First-principles data

Crystal	Case	Functional	Remark	Lower limit of log10 r_uptake(Cu(111)) − log10 r_uptake(SiO2) at 150 °C	Lower limit of log10 r_uptake(Cu(111)) − log10 r_uptake(SiO2) at 250 °C	Lower limit of log10 r_uptake(Cu(111)) − log10 r_uptake(SiO2) at 350 °C	Upper limit of the log10 uptake-rate ratio Cu(111)/SiO2 at 150 °C	Upper limit of the log10 uptake-rate ratio Cu(111)/SiO2 at 250 °C	Upper limit of the log10 uptake-rate ratio Cu(111)/SiO2 at 350 °C
bare Cu(111) versus amorphous SiO2 with 4.1 OH per nm²	initial uptake of bis(cyclopentadienyl)dimethylhafnium with no inhibitor, precursor at 10 Pa	transition-state theory on rev-vdW-DF2//r²SCAN+rVV10 (no better than guessing on published processes)	this method missed its lab check on sticking probabilities; first steps on ideal surfaces, not a film's selectivity; one patch of a glass that a learned potential made; the limits are for a further step that takes 1 s or no time; the slab has a lower form; this approach missed its lab check on selectivity; uptake on Cu(111) may be too high	-12.9	-11.8	-10.4	-7.3	-7.0	-6.4